Calculated properties

At the LAK ΔSCF on r2SCAN geometries level, a Ti atom (bonded to 4 N at 1.94 to 2.14 Å and 1 O at 2.23 Å; 2.8 Å from the defect's centre; in the electrode's outer plane) at Al on N's site (2.0 Å into the amorphous SiO2 from the electrode's outer plane) in a stack of TiN(001)/a-SiO₂/TiN(001) stack with 1.7 extra O atoms per nm² (remark: atoms' shifts narrowly missed their lab check; one small model of the interface; atoms move off their sites) shows a core-level Ti 2p binding-energy shift (relative to the same atom without the defect) of -0.95 eV.
According to r2SCAN ΔSCF, a Mo-on-Ti substitution in tetragonal strontium titanium oxide (charge +2, atom: Ti with 6 O at 1.93 to 1.98 Å, 5.5 Å from the defect) (remark: such values missed their lab check, which had only other elements) has a core-level Ti 2p binding-energy shift (relative to the perfect crystal) of 0.06 eV, an initial-state part of the Ti 2p shift (relative to the perfect crystal) of 0.04 eV and a final-state (screening) part of the Ti 2p shift (relative to the perfect crystal) of 0.02 eV.